Computed values

- amorphous indium gallium zinc oxide with an atomic ratio of In:Ga:Zn = 1:1:4, O atom (bonded to 2 Ga and 1 Zn at 1.83 to 1.96 Å), quenched, defect-free, sample ID 2: LAK on r2SCAN geometries (remark: such values missed their lab check; a learned potential made the glass) ¹⁷O C_Q 4.64 MHz
- gas-phase reaction W(NtBu)2Br2 → W(NtBu)2Br + Br: ωB97M(2)//PBE0-D3(BJ) reaction enthalpy for bond cleavage at 298 K 389.5 kJ/mol
- SiH2Cl2 on a hydroxylated hexagonal La2O3(0001) slab with 10.0 surface OH per nm², molecular adsorption, coverage 0.83 nm⁻²: r2SCAN+rVV10 (remark: partly dissociated, with a bond stretched by over 18%; one of several forms of this termination; the surface is metastable, as it has a lower form; at best metastable, as a reacted form is lower in r2SCAN+rVV10; a bond of the surface opens) adsorption-induced deformation energy of the surface 1.89 eV, energy cost of distorting the adsorbate from its free geometry to its adsorbed geometry 3.25 eV, ΔE_int of the deformed adsorbate and slab -7.19 eV, nonlocal dispersion contribution to the adsorption energy -0.33 eV, adsorption ΔZPE 0.04 eV, highest-frequency harmonic mode of the adsorbate 2292 cm^-1
- amorphous In-Ga-Zn oxide (In:Ga:Zn = 1:3:2), Zn atom (bonded to 4 O; 3.90 Å from the defect) at an O vacancy (charge +2; the missing O was bonded to 1 In, 1 Ga and 2 Zn; nearest metals In at 2.4 Å, Zn at 2.5 Å, Zn at 2.8 Å, Ga at 3.0 Å and Ga at 3.3 Å): LAK on r2SCAN geometries (remark: such values missed their lab check; a learned potential made the glass) electric quadrupole interaction constant C_Q(⁶⁷Zn) 23.3 MHz
- a-HfO2 on a-Al2O3, Al atom (bonded to 4 O at 1.75 to 1.80 Å; 1.6 Å from the defect's centre; 0.9 Å into the amorphous Al2O3 from the interface) at an O vacancy (charge +2; 1.0 Å into the amorphous Al2O3 from the interface) in a stack: HSE06 ΔSCF (remark: atoms' shifts narrowly missed their lab check; one small model of the interface; includes a wider rearrangement of the stack; the frozen core made Al's shifts 12% off in test molecules) Al 2p binding energy shift relative to the average inside the defect-free amorphous Al2O3 0.58 eV
- Al3Zr (I4/mmm), Al randomly substituted for Zr, Strukturbericht D023, 5.8 defects/100 lattice sites = 23% of Zr sites: PBEsol theoretical density 3.85 g/cm^3, volume change relative to the perfect crystal with the same number of lattice sites (uncertainty at least 0.5 percentage points) -0.4 %
- the aqueous cleavage of the Si-P bond of SiH2(OH)-PH2 (a cluster model of phosphorus-doped silicon) by water, 3 further explicit waters, in pure water, associative path: r2SCAN-D4/SMD//B3LYP-D4 (remark: this method missed its lab check; the change with temperature is unreliable) base-10 logarithm of the per-bond Eyring rate (s⁻¹) in neat water at 80 °C -0.6, base-10 logarithm of the per-bond Eyring rate (s⁻¹) in neat water at 160 °C 0.6
- Si(110), with one H on each top Si atom, C atom (in C5H9O2; bonded to 3 H and C; one of 2 alike) of reacted acetylacetone (enol) (turned into C5H9O2 (with H from the slab, on Si)), coverage 0.80 per nm²: r2SCAN+rVV10 (remark: other products may be lower) bond length d(C-H) 1.09 Å, C-C bond distance 1.52 Å, z coordinate relative to the highest non-hydrogen atom of the slab without adsorbate 3.4 Å
- α-Al2O3 (R-3c), Br on O's site, charge +1: r2SCAN average Bader charge of 2 O atoms 4.0 Å from the defect center -1.67 e
- Ge(100)-(2×1) with 0.5 ML OH and 0.5 ML H (one of each on every dimer, OH all on one side of the row), band of the symmetric Mo-O stretch of O bonded to Mo (one mode per cell) at the reacting site after the step O-H* + MoO2Cl2 → O-MoO2Cl* + HCl, supercell cross-section 1.3 nm²: rev-vdW-DF2 (remark: the product may have lower forms) mean bond distance of the stretching bonds 1.704 Å
- the reaction CH3CH2I* → CH2CH2I* + H* on Rh(111): rev-vdW-DF2 (remark: a reactant or product has no intact minimum; further bonds break past the saddle) C-H bond length in the transition state (breaking bond) 1.20 Å, modulus of the imaginary harmonic frequency of the transition structure on a rigid slab 97 cm^-1, net charge on the adsorbate at the saddle point (Bader partitioning) 0.13 e, zero-point energy correction to the forward activation energy -0.12 eV
- gas-phase negative ion formation via e⁻ + WS3 → WS2⁻ + S: B2GP-PLYP-D3(BJ)//ωB97X-D3(BJ) (remark: not checked against measurements) thermodynamic threshold energy at 0 K 2.86 eV
- adlayer of SiCl on the Si-terminated (110) surface of Mo3Si, cell cross-section 1.35 nm^2: rev-vdW-DF2 (remark: not checked against measurements) average formation energy ΔE_form per adsorbed species at 9.6 adsorbates/nm², with gaseous SiH4, HCl and H2 as references -1.21 eV, average formation energy ΔE_form per adsorbed species at 11.8 adsorbates/nm², with gaseous SiH4, HCl and H2 as references -0.98 eV
- a Ga dangling bond (backed by two As and one O) near the interface of Al2O3 on cation-terminated In0.5Ga0.5As(001), 0.5 Å into the In0.5Ga0.5As from interface 2, the lower cation-terminated (001) face of In0.5Ga0.5As against Al2O3, total charge 0, reaction: Ga-H + H′2 → Ga-H′ + HH′: HSE06 (remark: one path at one site in one model; the reactants have a lower arrangement; not checked against measurements) EIS − [E(neutral passivated site) + E(H2, gas)] 0.78 eV
- OH-terminated amorphous SiO2 (4.1 OH nm⁻²), Hf atom (in ClHHfO; bonded to O and Cl, and to 3 O of the surface) of the adsorbed product of the step (O)2HfCl2* + H2O → (O)2HfCl(OH)* + HCl (earlier: HfCl4 binds at O-H and loses Cl as HCl, then the grafted group loses Cl as HCl to another O-H), at a coverage of 0.69/nm²: HSE06 ΔSCF on r2SCAN+rVV10 geometries (remark: its lab check passed, but had no case like this; one small patch, and a learned potential made the glass; the surface is metastable, as it has a lower form; its calibration, in a metal, may not carry over; the product may have lower forms; less sure for a transition metal in a compound) Hf 4f7/2 binding energy (referenced to the vacuum level of the adsorbate-free surface, calibrated to one measured line) 23.09 eV
- an extra N atom in amorphous Ti42Si8N50, mean over cells: r2SCAN (remark: not checked against measurements; the glass itself settled at a site, which makes this unsure; a most stable site has a host atom moved to another place, and a lower one may have been missed; exchange with the host's own atoms wasn't searched, and may be easier; a learned potential made the glass) zero-point correction to the activation energy of diffusion -0.03 eV
- gas-phase reaction Li(OtBu) → Li + OtBu: ωB97M-V//PBE0-D3(BJ) (remark: not checked against measurements) reaction enthalpy for bond cleavage at 298 K 383.6 kJ/mol, reaction Gibbs free energy at 298 K and 1 bar 346 kJ/mol, reaction Gibbs free energy at 500 K and 1 bar 320 kJ/mol, reaction Gibbs free energy at 700 K and 1 bar 294 kJ/mol
- Si3N4 (amorphous), one Ne atom, bottleneck of one cell, ring = 5 Si + 5 N, d(bottleneck center–nearest atom) = 1.18 Å in the unperturbed host, guest–host d_min = 2.20 Å for Ne···N: r2SCAN+rVV10 (remark: a learned potential made the glass; bonds of the glass change) hop length d over the migration barrier 3.9 Å, largest net atomic displacement in the glass network on barrier crossing 0.2 Å, activation energy for that single hop out of the shallower well (coarser computational settings) 1.37 eV, energy barrier for that single jump from its lower-energy side at coarser settings 1.63 eV
- bare Cu(111), full inhibitor layer of trimethoxy(phenyl)silane (bound by SiPh(OMe)3 → SiC9H13O3* + ½ H2), 1.48 nm² cell, 2.0 molecules per nm²: RPBE//r2SCAN+rVV10 (remark: r2SCAN+rVV10 missed its lab check on layers' densities and losses; the full layer is unfavourable at 200 °C and 100 Pa; this layer may not form) mean ΔEr per molecule 2.28 eV, reaction energy of putting back the most weakly held molecule 2.42 eV
- hexagonal GaN, oxygen dopant on a nitrogen site (ON), most stable geometry for each charge state: HSE06 (remark: not checked against measurements) relaxation volume in charge state +1 with the Fermi level at the valence band maximum 0.7 Å^3, relaxation volume at charge +1, Fermi level at the bottom of the conduction band 6.8 Å^3, strain derivative of the defect formation energy, dE_f/dε, for biaxial tension in the (001) plane, q = +1, EF at the VBM -42 meV/%, dE^f/dε under [100] uniaxial tension, charge state +1, EF = EV -14 meV/%
- gaseous Nb(NtBu)Cl2, name: (tert-butylimido)dichloroniobium: ωB97M-V//ωB97X-D3(BJ) (remark: a ground state's spin is unsure) weight of Nb-centered 4d orbitals in the relaxed anion's excess-electron orbital 84 %, weight of Cl-centered 3p orbitals in the relaxed anion's excess-electron orbital 12 %, share of the attached electron's orbital in the relaxed anion not accounted for by the isolated atoms' occupied shells 4 %, root-mean-square orbital radius r_rms of the excess electron (relaxed anion) 1.4 Å
- clean W(110), reaction C5H13O2Si* → C3H7* + C2H6O2Si* at a full inhibitor layer of trimethoxy(propyl)silane (bound by Si(nPr)(OMe)3 → SiC5H13O2* + CH2O* + ½ H2; 2.0 per nm²), simulation cell cross-section 1.48 nm²: transition-state theory on optB88-vdW//r2SCAN+rVV10 (remark: r2SCAN+rVV10 missed its lab check on layers' densities and losses; an unconfirmed saddle; the products may lie far above their lowest places; with estimated vibrations) log10 of the rate constant of the reverse reaction in s⁻¹ at 250 °C 11.1
- FSG (SiOF) with 7 at.% F (modeled as Si36F8O68), reaction Si-F + H2O → Si-OH + HF of one molecule with one Si-F bond, at one typical bond of length 1.58 Å, where the Si under attack is bound to F at 1.58 Å and three O at 1.60, 1.60 and 1.63 Å, and the departing F to 1 Si: r2SCAN+rVV10 (remark: this method missed its lab check on reaction energies; the glass is a bond-switching model) reaction energy ΔE (from the isolated molecule and bare glass, byproduct released as gas, negative if favorable) 0.31 eV
- one Ni atom on free-standing monolayer 1T-PtSe2 with one Se vacancy in the upper face, where it lands from above: r2SCAN+rVV10 (remark: this method missed its lab check) z (mid-plane of the sheet = 0) 1.17 Å
- clean C54-TiSi2(001) surface, reaction Ru(cymene)(chd) → C16H21Ru* + H* (by C-H scission; Ru(cymene)(chd) = (1,3-cyclohexadiene)(p-cymene)ruthenium), simulation cell cross-section 1.57 nm²: r2SCAN+rVV10 (remark: this method missed its lab check on barriers; a higher saddle may lie on the way; the slab has a lower form) ETS − E(separated reactants) -2.67 eV
- gaseous ZrI2⁻, doublet, anion of: zirconium diiodide: r2SCAN-D4//ωB97X-D3(BJ) (remark: a ground state's spin is unsure) electronic energy of the quartet relative to the doublet -0.13 eV
- AlN (P6_3mc), iron on the aluminum sublattice at a threading edge dislocation with b = 1/3⟨11-20⟩, Burgers vector 1/3⟨11-20⟩, line along [0001], glide plane (1-100), core structure: 4 ring, one defect per 10.0 Å of line: r2SCAN nearest-neighbor distance of Fe at the dislocation core, charge state -1 1.89 Å, Löwdin charge on Fe at the dislocation core in charge state -1 1.24 e, m_Hirshfeld(Fe) at the dislocation core, q = -1 3.42 Bohr magnetons, distance of the lowest-energy site from the dislocation core centre, charge state -1 2.8 Å, excess Voronoi cell volume in the defect-free core at its preferred segregation site (charge state -1) 12.4 %
- gas-phase reaction AuCl(NH3) → AuCl + NH3: a collision-limit estimate on PBE0-D3(BJ) (remark: not checked against measurements) upper-bound log10 k(p→∞) at 200 °C, with k in s⁻¹ -3.6, upper-bound log10 k(p→∞) at 300 °C, with k in s⁻¹ 0.1, upper-bound log10 k(p→∞) at 400 °C, with k in s⁻¹ 2.6
- gas-phase negative ion formation via e⁻ + AlCl2(NCO) → AlCl(NCO)⁻ + Cl: B2GP-PLYP-D3(BJ)//ωB97X-D3(BJ) (remark: not checked against measurements) thermodynamic threshold energy at 0 K 2.69 eV
- the gas-phase dissociative ionization e⁻ + WO2(OH) → WO(OH)⁺ + O + 2 e⁻: PBE0-D3(BJ)//ωB97X-D3(BJ) (remark: not checked against measurements) thermodynamic threshold energy at 0 K 15.14 eV
- first transition state in the aqueous cleavage of the Si-N bond of Si(NH2)3-N(SiH3)2 (a cluster model of silicon nitride) by F⁻ with NH4⁺, 3 further explicit waters, etchant at 1 mol/L, its parts already together, associative path; at this point: Si-O forms and H transfer: ωB97M-V/SMD//B3LYP-D4 Wiberg bond index of the Si–N bond to the leaving group 0.74, IAO partial charge of the central Si 1.73 e, IAO charge on the leaving N -1.33 e, Wiberg bond order of the Si–O bond being formed 0.12
- a free-standing (011) film of 8 cation layers cut from polar orthorhombic (Pca21) HfO2, polar axis c, in-plane lattice relaxed, with areas as cut, bare, faces named by its polarization as cut: r2SCAN on r2SCAN+rVV10 geometries (remark: not checked against measurements) energy of the parent bulk crystal relative to the bulk monoclinic (P21/c) phase 61.7 meV per cation